Calculated properties

GdTe₂ (P4/nmm, tetragonal), +2% axial strain in the [001] direction by PET-OMat-S (machine-learned potential) => mean atomic volume 30.4 Å^3/atom
Pt3TeSe5 (R3) by HSE06+D3(BJ) => N(E) within ~0.2 eV of EF 0.123 states/eV per atom
La₄Co₂Cu (R3̄m, rhombohedral) by WC => formation energy per atom 0.06 eV per atom
Ga₆P₂AsSb₃ (P3m1, trigonal) by PET-MAD-S 1.6 (machine-learned potential) => formation energy per atom -0.30 eV per atom
MgCd₂HgS₄ (I4̄2m, tetragonal), -0.8% axial strain in the [100] direction by HSE06 => strong-absorption onset (α = 10 μm⁻¹) 3.688 eV, power reflection coefficient at 589 nm 17.22 %, real refractive index (589 nm) 2.418, 589 nm extinction coefficient 0.005, real refractive index (193 nm) 2.503, 193 nm extinction coefficient 1.121
NbMo3Se6Te2 (P3m1) by rev-vdW-DF2 => formation energy per atom -0.59 eV per atom
ZrPd6Bi (P4/mmm) by SevenNet-0 (machine-learned potential) => formation energy per atom -0.53 eV per atom
Sn₅SSe₅Te₄ (P3m1, trigonal), under biaxial strain of -1% in the (0001) plane by LDA => calculated band gap Eg 0.00 eV